Compound & Space group & Case & Theory & Result \\
\hline
LiSe₈Zr₄ & R3̄m & - & r²SCAN & bulk modulus 33 GPa \\
N₄ScZr₅ & C2/m & (100)-oriented surface & r²SCAN & work function 3.30 eV \\
ZrGeO4 & I41/a & - & HSE06 & formation energy -2.66 eV/atom \\
Al₂Fe & Cm & non-spin-polarized & r²SCAN & volume 12.5 Å³/atom \\
InLuO₃ & Ibca & - & r²SCAN+rVV10 & shear modulus 64 GPa; Young's modulus 170 GPa \\
Cu₂S₄Ti & Imma & - & r²SCAN & density 4.05 g/cm³; energy above competing phases 46 meV/atom; cohesive energy 4.22 eV/atom; states at Fermi level 0.18 per eV per atom \\
CdC₆O₄N₂H₂ & P2₁/c & - & HSE06 & computed band gap 4.17 eV \\
C15 HfFe2 & Fd-3m & - & r²SCAN & bulk modulus 154 GPa \\